Calculated properties

Calculations on CH3C on Rh(100) (1.16 nm² cell) with optB88-vdW//rev-vdW-DF2 (remark: a forced packing, past saturation) yield a mean formation energy per adsorbate at 11.2 per nm², against CH4(g) and H2(g) of 1.85 eV and a mean formation energy per adsorbate at 12.0 per nm², against CH4(g) and H2(g) of 2.21 eV.

With optB88-vdW//rev-vdW-DF2, we obtain for atomic fluorine on η2-CuAl(001) with Al/Cu termination, b < c < a axis convention (1.23 nm² cell) (remark: not checked against measurements; the surface itself rearranges) a mean formation energy per adsorbate at 6.5 per nm², against F2(g) of -4.53 eV.

With r2SCAN+rVV10//rev-vdW-DF2, we obtain for an adlayer of atomic O on Al-terminated D023-ZrAl3(110) (1.47 nm² cell) (remark: not checked against measurements; lies above a mixture of thinner and denser layers in rev-vdW-DF2) a mean formation energy per adsorbate at 4.1 per nm², against O2(g) of -4.46 eV and a mean formation energy per adsorbate at 6.1 per nm², against O2(g) of -4.47 eV.

Calculations on adsorbed C2H5 on the Al/Ru-terminated (110) surface of RuAl (1.01 nm² cell) with optB88-vdW//rev-vdW-DF2 (remark: not checked against measurements) yield a mean formation energy per adsorbate at 1.0 per nm², against CH4(g) and H2(g) of 0.91 eV, a mean formation energy per adsorbate at 2.0 per nm², against CH4(g) and H2(g) of 0.88 eV, a mean formation energy per adsorbate at 3.0 per nm², against CH4(g) and H2(g) of 0.90 eV, a mean formation energy per adsorbate at 3.9 per nm², against CH4(g) and H2(g) of 0.88 eV, a mean formation energy per adsorbate at 4.9 per nm², against CH4(g) and H2(g) of 1.08 eV and a mean formation energy per adsorbate at 5.9 per nm², against CH4(g) and H2(g) of 1.13 eV.

Calculations on a layer of adsorbed dimethylacetamidinate ligands on the Al-terminated (100) facet of NiAl (1.49 nm² cell, Me-amd: N,N'-dimethylacetamidinate) with rev-vdW-DF2 (remark: not checked against measurements) yield a mean formation energy per adsorbate at 0.7 per nm², referenced to CH4(g), NH3(g) and H2(g) of 1.58 eV, a mean formation energy per adsorbate at 1.3 per nm², referenced to CH4(g), NH3(g) and H2(g) of 1.63 eV, a mean formation energy per adsorbate at 2.0 per nm², referenced to CH4(g), NH3(g) and H2(g) of 1.70 eV, a mean formation energy per adsorbate at 2.7 per nm², referenced to CH4(g), NH3(g) and H2(g) of 1.74 eV, a mean formation energy per adsorbate at 3.3 per nm², referenced to CH4(g), NH3(g) and H2(g) of 2.01 eV and a mean formation energy per adsorbate at 4.0 per nm², referenced to CH4(g), NH3(g) and H2(g) of 2.51 eV.